Simulation summary

[r2SCAN meta-GGA] YbOs2 (space group P63/mmc): mean Bader basin volume (Yb) = 13.8 Å³, mean Bader basin volume (Os) = 19.3 Å³